Calculated properties

[r2SCAN molecular dynamics] InGaZnO4, recoiling O atom, layered, Ga/Zn-ordered structure, axes b < a < c, bonded to 2 Ga and 2 Zn, 182-atom cell at 0 K, kicked about 3° off the line of one of its bonds, away from that neighbour, 62° from pointing at a bonded neighbour, 102° from the c axis, on a line that passes 1.0 Å from the O atom 4.2 Å ahead, one trajectory after a recoil of 15.7 eV (remark: may be off, as a trajectory didn't conserve energy well): E_kin of the PKA at 2.45 fs = 14.97 eV, E_kin of the PKA at 4.09 fs = 14.17 eV, E_kin of the PKA at 5.75 fs = 13.35 eV, E_kin of the PKA at 8.34 fs = 12.28 eV, E_kin of the PKA at 12.9 fs = 10.47 eV, E_kin of the PKA at 18.87 fs = 7.19 eV
[r2SCAN molecular dynamics] Si2N2O, primary knock-on oxygen atom, sinoite structure with c < b < a, coordination 2 Si, 200-atom supercell at 0 K, recoil ≈3° away from [010], 74° from the nearest bond vector, path missing the Si atom 0.4 Å ahead by 1.6 Å, one trajectory with a 18.8 eV recoil: E_kin of the PKA at 312.31 fs = 0.29 eV